Computed values

crystal; theory; remark; result
a single Mn adatom at an A step (with a square microfacet) of Mg(0001); transition-state theory on PBEsol with r2SCAN+rVV10's prefactor; "the same calculation in r2SCAN+rVV10 missed its lab check on barriers; the adatom is metastable, as it's lower once it enters or rearranges the surface"; "per-path rate constant for hopping along the foot of the step at 25 °C 2.1e+06 s⁻¹; per-path rate constant for hopping along the foot of the step at 100 °C 3.6e+07 s⁻¹; per-path rate constant for hopping along the foot of the step at 250 °C 9.3e+08 s⁻¹; per-path rate constant for hopping along the foot of the step at 400 °C 5.7e+09 s⁻¹"
lone Cu adatom at a square-microfaceted A step on Zr(0001); transition-state theory on PBEsol; the same calculation in r2SCAN+rVV10 missed its lab check on barriers; "per-path rate constant for hopping along the foot of the step at 25 °C 480000 s⁻¹; per-path rate constant for hopping along the foot of the step at 100 °C 1.1e+07 s⁻¹; per-path rate constant for hopping along the foot of the step at 250 °C 4.1e+08 s⁻¹; per-path rate constant for hopping along the foot of the step at 400 °C 3e+09 s⁻¹"
isolated Hf atom adsorbed at the B-type ledge of Ir(111) (triangular microfacet geometry); transition-state theory on PBEsol with r2SCAN+rVV10's prefactor; the same calculation in r2SCAN+rVV10 missed its lab check on barriers; "per-path rate constant for hopping along the foot of the step at 25 °C 16 s⁻¹; per-path rate constant for hopping along the foot of the step at 100 °C 2500 s⁻¹; per-path rate constant for hopping along the foot of the step at 250 °C 810000 s⁻¹; per-path rate constant for hopping along the foot of the step at 400 °C 2e+07 s⁻¹"
a single Ti adatom at a B step (with a triangular microfacet) of Ru(0001); transition-state theory on RPBE with PBEsol's prefactor; the same calculation in r2SCAN+rVV10 missed its lab check on barriers; "per-path rate constant for hopping along the foot of the step at 25 °C 9.4e+08 s⁻¹; per-path rate constant for hopping along the foot of the step at 100 °C 4.5e+09 s⁻¹; per-path rate constant for hopping along the foot of the step at 250 °C 2.7e+10 s⁻¹; per-path rate constant for hopping along the foot of the step at 400 °C 7.4e+10 s⁻¹"
a single Mg adatom at a B step (with a triangular microfacet) of Pd(111); transition-state theory on RPBE with PBEsol's prefactor; "the same calculation in r2SCAN+rVV10 missed its lab check on barriers; the slab's magnetism may be an artefact"; "per-path rate constant for hopping along the foot of the step at 25 °C 3.1e+08 s⁻¹; per-path rate constant for hopping along the foot of the step at 100 °C 1.9e+09 s⁻¹; per-path rate constant for hopping along the foot of the step at 250 °C 1.5e+10 s⁻¹; per-path rate constant for hopping along the foot of the step at 400 °C 4.9e+10 s⁻¹"
lone Fe adatom at a square-microfaceted A step on Re(0001); transition-state theory on PBEsol with r2SCAN+rVV10's prefactor; the same calculation in r2SCAN+rVV10 missed its lab check on barriers; "per-path rate constant for hopping along the foot of the step at 25 °C 0.026 s⁻¹; per-path rate constant for hopping along the foot of the step at 100 °C 19 s⁻¹; per-path rate constant for hopping along the foot of the step at 250 °C 35000 s⁻¹; per-path rate constant for hopping along the foot of the step at 400 °C 2.3e+06 s⁻¹"
isolated Ag atom adsorbed at the B-type ledge of Hf(0001) (triangular microfacet geometry); transition-state theory on r2SCAN+rVV10 with PBEsol's prefactor; "this method missed its lab check on barriers; the slab's magnetism may be an artefact"; "per-path rate constant for hopping along the foot of the step at 25 °C 780000 s⁻¹; per-path rate constant for hopping along the foot of the step at 100 °C 1.3e+07 s⁻¹; per-path rate constant for hopping along the foot of the step at 250 °C 3.4e+08 s⁻¹; per-path rate constant for hopping along the foot of the step at 400 °C 2.1e+09 s⁻¹"
isolated Pt atom adsorbed at the B-type ledge of Ti(0001) (triangular microfacet geometry); transition-state theory on r2SCAN+rVV10 with PBEsol's prefactor; "this method missed its lab check on barriers; only a scale, as the barrier is under 3 kT"; per-path rate constant for hopping along the foot of the step at 400 °C 9.3e+10 s⁻¹
isolated Zr atom adsorbed at the B-type ledge of Pt(111) (triangular microfacet geometry); transition-state theory on PBEsol; "the same calculation in r2SCAN+rVV10 missed its lab check on barriers; the adatom is metastable, as it's lower once it enters or rearranges the surface"; "per-path rate constant for hopping along the foot of the step at 25 °C 210 s⁻¹; per-path rate constant for hopping along the foot of the step at 100 °C 21000 s⁻¹; per-path rate constant for hopping along the foot of the step at 250 °C 4.1e+06 s⁻¹; per-path rate constant for hopping along the foot of the step at 400 °C 7.7e+07 s⁻¹"
a single Zn adatom at an A step (with a square microfacet) of Os(0001); transition-state theory on r2SCAN+rVV10; this method missed its lab check on barriers; "per-path rate constant for hopping along the foot of the step at 25 °C 330 s⁻¹; per-path rate constant for hopping along the foot of the step at 100 °C 36000 s⁻¹; per-path rate constant for hopping along the foot of the step at 250 °C 7.6e+06 s⁻¹; per-path rate constant for hopping along the foot of the step at 400 °C 1.5e+08 s⁻¹"